rev-vdW-DF2//r2SCAN+rVV10 gives atomic H adsorbed on amorphous SiO2 with 4.1 F per nm² (adsorbate loading of 0.69 per nm²) (remark: not checked against measurements; distant slab atoms move, so it may depend on the cell's size; one small patch, and a learned potential made the glass; the surface is metastable, as it has a lower form; a bond of the surface opens) an adsorption energy (negative if bound) of -0.49 eV and an adsorption energy (against half a free H2 molecule) of 1.93 eV.
r2SCAN+rVV10//rev-vdW-DF2 predicts that the (001) surface of RhSi in Pnma (outer planes as cut: Si/Si/Rh/Rh at depths of 0.0/0.7/1.7/2.3 Å, axes: 5.6 × 3.1 × 6.4 Å) (remark: not checked against measurements) has a surface energy (at mid-range chemical potentials) of 2.58 J/m2.
DFT-HSE06 gives wurtzite-structure AlN with 8.33% of its cation sites occupied by Sb (single-domain, fully relaxed Al44Sb4N48 supercell, one special quasi-random structure) (remark: the same calculation in r2SCAN+rVV10 missed its lab check) a piezoelectric constant d33 of 3.4 pm/V, a piezoelectric constant d31 of -1.8 pm/V, a piezoelectric constant d15 of -0.9 pm/V and a piezoelectric constant d33,f of a clamped film (along c) of 2.40 pm/V.
PBEsol ΔSCF on r2SCAN+rVV10 geometries gives a surface Ti atom (bonded to 5 N, and to S of the adsorbate; 0.1 Å below the adsorbate-free surface's top heavy atom) beside intact adsorbed PhSH on bare TiN(100) (coverage 0.86 per nm²) (remark: its lab check passed, but had no case like this) a core-level Ti 2p3/2 binding-energy shift (relative to the substrate's own line) of 0.04 eV.
ωB97M-V/SMD//B3LYP-D4 predicts that H3O⁺-promoted hydrolysis of the Si–O bond in the Zr silicate model cluster Si(OH)3-OZr(OH)3 in water (microsolvated by 3 extra waters, 1 mol/L etchant, associative route) (remark: this method missed its lab check; includes the metal's uptake of water; the metal may hold too few waters; forms with a further bridge, which can be much lower, were left out) has an electronic energy of the reactant complex relative to the separated reactants of -148.0 kJ/mol, an electronic energy of the first transition state relative to the separated reactants (Si-O forms) of -81.6 kJ/mol, an electronic energy of the first intermediate relative to the separated reactants (adduct) of -82.9 kJ/mol, an electronic energy of the second transition state relative to the separated reactants (H transfer) of -79.5 kJ/mol, an electronic energy of the second intermediate relative to the separated reactants (adduct) of -100.4 kJ/mol and an electronic energy of the third transition state relative to the separated reactants (Si-O breaks) of -83.8 kJ/mol.
optB88-vdW//r2SCAN+rVV10 gives the reaction HfCp2Cl2 → Hf(C5H5)Cl2* + C5H5* (HfCp2Cl2 = dichlorobis(cyclopentadienyl)hafnium) on bare Pt(111) slab (supercell area of 1.07 nm²) (remark: r2SCAN+rVV10 missed its lab check on barriers; its electronic state is in doubt; the saddle covers only part of the step; the saddle may be that of another motion) a transition-state energy (relative to the separated reactants) of -0.91 eV.
HSE06 on r2SCAN geometries gives GaN (space group P6_3mc) doped with 9.2×10²⁰ cm⁻³ of Se replacing 2.08% of the N atoms (neutral dopants on a regular lattice, r2SCAN cell of the dopant-free crystal, SOC off) (remark: this method missed its lab check) a calculated change in the band gap (undoped host with as many electrons in jellium) of -0.102 eV, a rise of the absorption edge (undoped host with as many electrons in jellium) of 1.250 eV, an optical effective mass (undoped host with as many electrons in jellium) of 0.399 m_e and a unscreened plasma energy (undoped host with as many electrons in jellium) of 1.78 eV.
rev-vdW-DF2 gives CH2NH adsorbed on Si-terminated ZrSi2(021) (axes c < a < b) (remark: this method missed its lab check on binding energies) a harmonic free energy of adsorption at 10 Pa (200 °C) of -0.58 eV, a harmonic free energy of adsorption at 10 Pa (300 °C) of -0.30 eV and a harmonic free energy of adsorption at 10 Pa (400 °C) of -0.03 eV.